DFT results

1. wurtzite AlN (P63mc), Li on Al's site next to Ti on Al's site, charge -2, spin 1/2, about Cs symmetry, nucleus: N with 3 Al at 1.86 to 1.87 Å and 1 Ti at 2.16 Å, 2.16 Å from the atom with the most spin: DD-PBE0 on HSE06 geometries isotropic ¹⁴N hyperfine coupling a -2.99 MHz, axial ¹⁴N hyperfine coupling b (A∥ = a + 2b) 1.03 MHz, quadrupole coupling eQVzz/h of ¹⁴N 0.19 MHz, net spin on the atom (in its Voronoi cell) 0.027 electrons